DFT results

## andalusite-type Al2GeO5, neutral Al vacancy (VAl), Al-rich
r2SCAN meta-GGA results
defect formation energy: 12.7 eV

## Bi2Mg3 (Ia-3), neutral Mg vacancy (VMg), Mg-rich
r2SCAN meta-GGA results
defect formation energy: 2.2 eV